## cubic Ir (Fm-3m), [001] step on the (110) surface, unreconstructed monolayer-high step modeled by a (650) vicinal slab with 14.9 Å terraces, site-averaged over Ir having 11 neighbors within a radius of 3.25 Å
PBEsol results
outward displacement from the bulk site (normal to the vicinal surface): 0.05 Å
mean change in its bond lengths from the bulk: -0.5 %
centre of its occupied d states (relative to the Fermi level): -3.73 eV

## amorphous In-Ga-Zn oxide (In:Ga:Zn = 1:3:2), O atom (bonded to 2 Ga and 1 Zn at 1.83 to 1.99 Å), defect-free, quenched sample 8
HSE06 on r2SCAN geometries results
remark: such values missed their lab check; a learned potential made the glass
quadrupole coupling C_Q of ¹⁷O: 5.34 MHz

## Si–Si bond rupture in aqueous medium with OH⁻ as the etching species (silicon represented by the cluster Si(SiH3)F2–SiH3), microsolvated by 6 extra waters, 1 mol/L etchant, associative route
LC-ωPBE-D3(BJ)/SMD//B3LYP-D4 results
remark: this method missed its lab check; the vibrations don't confirm a saddle
Gibbs energy barrier at 25 °C (largest rise from the reactants or any minimum reached first): 56.9 kJ/mol
log10 of the Eyring rate per bond in s⁻¹ (25 °C, 1 mol/L of etchant): 2.8

## indium gallium oxide (amorphous, 1 In per 5 Ga), O atom (neighbours Ga at 1.84 Å (which has 4 O), Ga at 1.86 Å (5 O), Ga at 1.93 Å (4 O); 2.46 Å from the defect) at an O vacancy with two H 3.9 and 4.1 Å away (charge 0; as two H on metals; the missing O was bonded to 3 Ga; the metals nearest to the vacant site are Ga at 2.1 Å, Ga at 2.1 Å, Ga at 2.8 Å, Ga at 2.9 Å and Ga at 2.9 Å)
r2SCAN ΔSCF results
remark: not checked against measurements; a learned potential made the glass; includes a lasting rearrangement of the glass
core-level O 1s binding-energy shift (relative to its element's mean in the defect-free film): -0.29 eV

## hafnon (HfSiO4), silicon–nitrogen complex (Si(Hf)–N(O)), charge 0, spin 1/2, about Cs symmetry, nucleus: O with 2 Si at 1.66 to 1.80 Å and 1 Hf at 2.48 Å, 2.64 Å from the atom with the most spin, mean of 2 alike
HSE06 results
isotropic ¹⁷O hyperfine coupling a: -7.72 MHz
axial ¹⁷O hyperfine coupling b (A∥ = a + 2b): -3.33 MHz
quadrupole coupling eQVzz/h of ¹⁷O: -5.91 MHz
field-gradient asymmetry η: 0.63
net spin on the atom (in its Voronoi cell): 0.017 electrons
net s spin on the atom (in its PAW sphere): 0.001 electrons

## 4H-SiC (P63mc), C on Si's site next to a vacancy of Si, on the hexagonal site of Si and the quasi-cubic site of Si, net spin 0 μB at charge 0 and 1 μB at charge -1, in a metastable form at charge -1
HISS results
remark: the spin is unsure; may be a broken-symmetry spin state; such barriers missed their lab check, and real ones can be far lower
Marcus capture barrier (hole capture at charge -1): 1.53 eV

## amorphous multicomponent oxide with In, Ga and Zn cations in a mole ratio of 1:2:1, O atom (bonded to 1 In, 1 Ga and 1 Zn; 3.05 Å from the defect) at interstitial H (charge -1; as a hydroxyl; nearest metals Ga at 2.2 Å, Zn at 2.4 Å, Zn at 2.5 Å, Ga at 2.5 Å and Zn at 2.6 Å)
LAK on r2SCAN geometries results
remark: such values missed their lab check; a learned potential made the glass; metals trap two of the electrons, and in HSE06 such forms are almost never as stable as charge +1; includes a lasting rearrangement of the glass
quadrupole coupling C_Q of ¹⁷O: 5.23 MHz

## water-induced Si–Ge bond scission in aqueous Si(OH)3-Ge(GeH3)3 (a molecular model of SiGe), +3 explicit H2O, pure H2O, associative
PBE0-D3(BJ)/SMD//B3LYP-D4 results
remark: this method missed its lab check; ωB97M-V's barriers for Ge and SiGe are far above those from measured etch rates
Gibbs energy barrier at 25 °C (largest rise from the reactants or any minimum reached first): 63.5 kJ/mol
log10 of the Eyring rate per bond in s⁻¹ (25 °C, in pure water): 1.7

## slab model of the orthorhombic Pca21 Hf0.5Zr0.5O2 (010) surface (free-standing, 6 cation layers), polar axis c, Hf and Zr in alternate planes, 2×1 cell, bare, doped with 2 N for O and 1 O vacancy per 53 Å² cell, dopants in the middle layers
r2SCAN on r2SCAN+rVV10 geometries results
remark: not checked against measurements; the doped film is only metastable; includes a rearrangement of a face
solution energy (taking up NH3 and giving off H2O): 2.763 eV per N
magnitude of the change on doping in the vacuum-level step: 0.01 eV

## orthorhombic Cu3Al (Pmmn), vacancy–oxygen complex (Vac(Cu)–O(i)), Cu vacancy at the 4e site, setting with a < b
RPBE + defect scattering theory results
remark: not checked against measurements
residual resistivity in the dilute limit (averaged over directions): 12.2 μΩ cm per at.%

## reaction MoH2Cp2* → MoH2(cyclo[CCHCHCHCH])(Cp)* + H* on Si-terminated tetragonal MoSi2(112) precovered with 6.1 Cl per nm², in-plane cell area 1.65 nm²
optB88-vdW//rev-vdW-DF2 results
remark: the same calculation in rev-vdW-DF2 missed its lab check on clean surfaces' barriers; the surface itself rearranges; the layer rearranges into a higher form than its reference, and a lower one may exist; the search may have missed a lower arrangement of the layer; may include a further rebuilding of the surface; it binds differently on the clean surface
energy of the transition state less that on the clean surface, both relative to the gas: 0.95 eV

## wurtzite GaN co-doped with Li (2.08% of cation sites) and Hf (4.17% of cation sites), stress-free, single Ga45Hf2LiN48 special quasirandom structure, lowest-barrier path found without constraints for polarization reversal in 48 formula units
HSE06 on r2SCAN+rVV10 geometries results
remark: not checked against measurements
switching barrier: 101.2 meV per formula unit

## gallium zinc oxide (amorphous, 2 Ga per 1 Zn), Zn atom (bonded to 4 O; to 6 O without the defect; 2.45 Å from the defect) at an O vacancy holding one H (charge +1; as H on metal; the missing O was bonded to 2 Ga and 2 Zn; nearest metals Ga at 1.7 Å, Ga at 2.2 Å, Zn at 2.5 Å, Zn at 2.5 Å and Zn at 2.9 Å)
r2SCAN results
remark: such values missed their lab check; a learned potential made the glass; the sign means little, as η is near 1
quadrupole coupling C_Q of ⁶⁷Zn: -27.0 MHz
field-gradient asymmetry η: 0.97

## amorphous HfO2 with 6.7 OH per nm², surface Hf atom (bonded to 6 O, and to F of the adsorbate; 1.8 Å below the adsorbate-free surface's top heavy atom) beside intact adsorbed TiF4, coverage 0.84 per nm²
r2SCAN ΔSCF on r2SCAN+rVV10 geometries results
remark: its lab check passed, but had no case like this; one small patch, and a learned potential made the glass; partly dissociated, with a bond stretched by over 18%; a bond of the surface opens; less sure for a transition metal in a compound
core-level Hf 4f7/2 binding-energy shift (relative to the substrate's own line): 0.69 eV
initial-state part of the Hf 4f7/2 shift (relative to the substrate's own line): 0.40 eV
final-state (screening) part of the Hf 4f7/2 shift (relative to the substrate's own line): 0.29 eV

## Si(100)-(2×1):H (one H per dimer atom), reaction Si-H* + Al(acac)3 → Si-Al(acac)2* + Hacac (ligand exchange on a hydrogen-ended surface), in-plane supercell area of 1.18 nm²
r2SCAN+rVV10 results
remark: not checked against measurements
adsorption energy before reaction (negative if bound): -0.68 eV
reaction energy (from the separated reactants to the separated products): 1.36 eV
reaction energy (from the separated reactants to the adsorbed products, before desorption): 1.55 eV

## bilayer of GaSe-type Ga2SSe (S-Ga-Ga-Se from the bottom) on HfS2 with its upper layer shifted 7/12 of the cell's long diagonal from AbC CbbC stacking, planes lettered upward from the bottom, anions in caps, common lattice by strain, AbC AccA at slide fraction 1/3
r2SCAN+rVV10 results
remark: not checked against measurements
energy relative to AbC AccA stacking: 15.35 meV per unit cell
interlayer spacing between the facing atomic planes: 3.202 Å
electrostatic potential step (vacuum above minus below): 207.7 mV

## a shorted capacitor of wurtzite Al0.67Sc0.33N (0001) on Pt(111) and under Ti(0001), 8 cation planes thick, ordered alloy with zigzag chains of the rarer cation, fcc Pt and hcp Ti strained to fit the film, single domain
spin-polarized r2SCAN+rVV10 on geometries relaxed without spin results
remark: not checked against measurements; an electrode reconstructed; an interface reacted
energy difference between the polarities (polarized up minus down): 2.60 J/m²

## H-occupied O vacancy in amorphous In-Sn oxide with In:Sn = 5:1, +1 charge state, H–In bond lengths 1.84 Å and 2.27 Å, shortest H···O distance 2.60 Å
r2SCAN results
remark: a learned potential made the glass; this method's wavenumbers just missed their lab check
highest harmonic wavenumber of H: 1318 cm-1
Bader charge of H: -0.44 e

## (2×1)-reconstructed Ge(100) with SH/H-capped dimers (one of each per dimer), every SH on the same side of the row, etch step (*Ge)2(*GeH)Ge(SH) + HBr(g) → (*Ge)2GeBr(SH) + *GeH2 (HBr breaking the Ge-Ge dimer bond), site Ge coordinated initially by S (2.26 Å) plus Ge (2.45, 2.46, 2.50 Å), 1.28 nm² surface cell
rev-vdW-DF2//r2SCAN+rVV10 results
remark: r2SCAN+rVV10 missed its lab check on barriers; a lower path may exist
activation barrier (from the adsorbed state): 1.14 eV
transition-state energy (relative to the separated reactants): 0.80 eV
reverse barrier: 0.81 eV

## gaseous ScF3, name: scandium trifluoride
G0W0@ωB97X-D3(BJ)//ωB97X-D3(BJ) results
remark: not checked against measurements
binding energy of occupied level 1 (counted from the highest, with levels of like energy grouped): 14.5 eV
binding energy of occupied level 2 (counted from the highest, with levels of like energy grouped): 14.9 eV
binding energy of occupied level 3 (counted from the highest, with levels of like energy grouped): 15.4 eV
binding energy of occupied level 4 (counted from the highest, with levels of like energy grouped): 35.0 eV
binding energy of occupied level 5 (counted from the highest, with levels of like energy grouped): 35.8 eV

## clean Ru(0001), ordered monolayer of the amine C10H6F17N (R-NH2 → RNH2*, R = 1H,1H,2H,2H-perfluorodecyl)
optB88-vdW on rev-vdW-DF2 geometries results
remark: not checked against measurements; a small difference, which magnifies errors
reaction energy per added molecule (on going from 2.27 to 2.65 per nm², negative if favourable): -2.7 eV
reaction energy per added molecule (on going from 2.65 to 3.17 per nm², negative if favourable): -1.6 eV

## dissociation of adsorbed MoOBr into adsorbed MoBr and adsorbed O on the Si-terminated (110) surface of Mo3Si precovered with 8.9 O per nm², in-plane cell area 1.35 nm²
r2SCAN+rVV10//rev-vdW-DF2 results
remark: the same calculation in rev-vdW-DF2 missed its lab check on clean surfaces' barriers; the layer has a lower arrangement that the search missed; the layer rearranges into a higher form than its reference, and a lower one may exist
energy of the transition state less that on the clean surface, both relative to the gas: -0.06 eV

## Si-O bond cleavage in Si(C(CH3)3)(OH)2-OSiH3 by H3PO4 in aqueous solution (low-k film or silane monolayer cluster model), microsolvated by 3 extra waters, 1 mol/L etchant, associative route
B3LYP-D4/C-PCM results
remark: this method missed its lab check
Gibbs energy rise at 25 °C (between the two points that set ωB97M-V's barrier): 95.1 kJ/mol

## N on O's site near the interface of amorphous Al2O3 on amorphous InGaZnO4, 2.6 Å into the amorphous Al2O3 from interface 2, at a site bonded to 2 Al
HSE06 results
remark: one site in one model; its depth differs with its charge; this method missed its lab check
isotropic N-14 hyperfine coupling of the atom with the most spin (charge state +2): 41.0 MHz

## o-Hf0.5Zr0.5O2(100) on a-SiO2, Hf atom (bonded to 1 H at 1.90 Å and 7 O at 2.02 to 2.54 Å; bonded to the added H; 0.8 Å into the orthorhombic Hf0.5Zr0.5O2 from the interface) at an O vacancy with added 2 H (charge 0; 0.9 Å into the orthorhombic Hf0.5Zr0.5O2 from the interface) in a stack
PBEsol ΔSCF on HSE06 geometries results
remark: atoms' shifts narrowly missed their lab check; one small model of the interface; the alloy is an ordered stand-in; the frozen core made Hf's shifts 21% too large in test molecules
core-level Hf 4f binding-energy shift (relative to the same atom without the defect): 0.04 eV
initial-state part of the Hf 4f shift (relative to the same atom without the defect): 0.20 eV
final-state (screening) part of the Hf 4f shift (relative to the same atom without the defect): -0.16 eV

## bare Ta(110), ordered monolayer of the phosphonic acid C7H9O3P (R-PO(OH)2 → RPO3H* + ½ H2, R = benzyl), 4.35 molecules per nm², 2 per cell
BEEF-vdW on rev-vdW-DF2 geometries results
remark: not checked against measurements
reaction energy per molecule (from the uncoated surface and the gas, negative if favourable): -2.82 eV
work function of the uncoated surface: 5.00 eV

## tetragonal rutile SnO2, hydrogen–zinc complex (H(i)–Zn(Sn)), charge 0, spin 1/2, about C1 symmetry, nucleus: Zn with 4 O at 1.95 to 2.18 Å, part of the defect, 2.35 Å from the atom with the most spin
PBEsol on HSE06 geometries results
quadrupole coupling eQVzz/h of ⁶⁷Zn: 21.8 MHz
net spin on the atom (in its Voronoi cell): -0.003 electrons

## V-doped rutile TiO2 (4 V on Ti sites and 1 Ti vacancy per 12 formula units), most stable arrangement identified, P1 cell fully relaxed at 0 GPa
r2SCAN+rVV10 results
remark: not checked against measurements; another form of the cell is lower in this method
share of O in the valence band edge: 0.97
share of V in the conduction band edge: 0.62
share of Ti in the conduction band edge: 0.25
share of O in the conduction band edge: 0.13

## Zr (P63/mmc)
PBEsol results
lattice constant a: 3.187 Å
lattice constant c: 5.115 Å

## amorphous multicomponent oxide with In, Ga and Zn cations in a mole ratio of 4:1:1, O vacancy holding one H (charge 0; as H on metal; the missing O was bonded to 3 In; nearest metals In at 1.9 Å, In at 2.3 Å, In at 2.8 Å, In at 3.1 Å and Ga at 3.1 Å)
r2SCAN results
remark: not checked against measurements; a learned potential made the glass; the structure isn't a minimum in HSE06; this form is never the stable one in HSE06
standard deviation of the whole ESR pattern from In, Ga and H hyperfine splittings: 213.6 mT
standard deviation of the whole ESR pattern from In, Ga and H hyperfine splittings (without the nucleus that adds most): 44.3 mT
participation ratio of the spin (as a share of a cell of about 170 atoms): 0.049

## clean Cu(111), band of the antisymmetric Mo-Cl stretch of Cl bonded to Cu and Mo (one mode per cell) at the reacting site after the step MoO2Cl2 → MoOCl2* + O*, in-plane cell area of 0.9 nm²
PBEsol results
remark: not checked against measurements; the product may have lower forms
infrared intensity (per cell, field normal to the surface): 0.0 km/mol

## monoclinic ZrO2 (P21/c), nickel substituting for zirconium, μ_tot(q = -1) = 1 μB, μ_tot(q = -2) = 2 μB
HSE06 results
remark: the host also self-traps holes; such energies were too low in their lab check
vertical emission energy if radiative (hole capture at charge -2): 0.34 eV
vertical photoionization energy (hole release from charge -1): 2.67 eV